Q: What does r2SCAN give for Al on Si's site next to O on C's site in 4H-SiC (P63mc) (in its lowest form at each charge) (remark: not checked against measurements)?
A: The lowest principal value of the force dipole tensor at defect charge q = 0 (positive when it dilates the crystal) is 1.2 eV, the intermediate principal elastic dipole component, charge 0 (sign convention: positive = expansive) is 2.1 eV and the highest principal component of the elastic dipole tensor, P_max (charge state 0, positive for expansion of the host) is 15.2 eV.

Task: estimate the HSE06 result for a V_O–H complex near the interface of Al2O3 with In-terminated InAs(001) (0.4 Å into the amorphous Al2O3 from interface 1, the upper cation-terminated (001) face of InAs against Al2O3) (remark: one site in one model; the passivant doesn't stay bonded at the defect; includes a wider rearrangement of the stack; its depth differs with its charge; this method missed its lab check).
Answer: thermodynamic charge transition level ε(+3/+1) referenced to the InAs valence band maximum 0.08 eV

Q: What does LAK on r2SCAN geometries give for an O atom (bonded to 3 In; 2.50 Å from the defect) at an O vacancy holding one H (charge -1; as H on metal; the missing O was bonded to 3 In and 1 Ga; nearest metals Ga at 1.7 Å, In at 2.0 Å, In at 2.4 Å, In at 2.7 Å and In at 2.9 Å) in non-crystalline In-Ga oxide of metal composition In:Ga = 1:1 (remark: such values missed their lab check; a learned potential made the glass; the structure isn't a minimum in HSE06; it may ionize in a larger cell; metals trap two of the electrons, and in HSE06 such forms are almost never as stable as charge +1)?
A: The C_Q (e²qQ/h) of ¹⁷O is 4.97 MHz.

Task: estimate the ωB97M-V/SMD//B3LYP-D4 result for the aqueous cleavage of the Sc-N bond of ScCl2(H2O)-NHSc(OH)2(H2O) (a cluster model of ScN) by HF (3 further explicit waters, etchant at 1 mol/L, a path on which the metal first binds the new group) (remark: this method missed its lab check; includes the metal's uptake of water; the metal may hold too few waters; forms with a further bridge, which can be much lower, were left out).
Answer: free energy of the pre-reaction complex with respect to the isolated reactants at 25 °C -104.8 kJ/mol, Gibbs energy of activation Δ‡G for TS1 measured from the isolated reactants (formation of the Sc-F bond, 25 °C) -79.9 kJ/mol, G_rel of the intermediate after coordination of a new non-water ligand to the metal and before bond cleavage (25 °C, reference: separated reactants) -152.3 kJ/mol, ΔG(separated reactants → TS2) for Sc–N bond cleavage with 2 transfers of H at 25 °C -80.4 kJ/mol and relative free energy of the product complex (PC) at 25 °C, with the sum of the isolated reactants set to zero -197.8 kJ/mol